Computed values

1. triclinic MoSc₃N₄ (P-1, No. 2), start: HSE06: G₀W₀@HSE06 minimum direct G0W0 band gap (HSE06 starting point) 0.70 eV, smallest vertical gap relative to the band gap Eg, both from HSE06-based G₀W₀ 0.20 eV
2. tetragonal ordered Mg₀.₅Hg₀.₅Te (I-42d, No. 122), start: HSE06: G₀W₀@HSE06 minimum direct G0W0 band gap (HSE06 starting point) 1.96 eV, smallest vertical gap relative to the band gap Eg, both from HSE06-based G₀W₀ 0.00 eV
3. hexagonal In₂SrAs₂ (P6₃/mmc, No. 194), start: HSE06: G₀W₀@HSE06 minimum direct G0W0 band gap (HSE06 starting point) 0.43 eV, smallest vertical gap relative to the band gap Eg, both from HSE06-based G₀W₀ 0.00 eV
4. chalcopyrite GaCuTe₂, start: HSE06: G₀W₀@HSE06 minimum direct G0W0 band gap (HSE06 starting point) 1.48 eV, smallest vertical gap relative to the band gap Eg, both from HSE06-based G₀W₀ 0.00 eV [expt.: band gap 1.24 eV (chalcopyrite, direct)]